Calculated properties

DFT (PBEsol) run on AuAgCa₂As₂ (space group Amm2, No. 38) finished: total-energy difference E − E(ordered P6̄m2) = 2.049 meV atom⁻¹
vdW-DF3-opt2 run on Li₂Ba₂AsBi (space group Amm2, No. 38) (remark: doubtful: it includes the strain energy of another functional's geometry) finished: total-energy difference E − E(ordered P6̄m2) = -0.518 meV atom⁻¹
rev-vdW-DF2 run on HfNbCS (space group P63mc) (remark: doubtful: it includes the strain energy of another functional's geometry) finished: total-energy difference E − E(ordered P6̄m2) = -0.757 meV atom⁻¹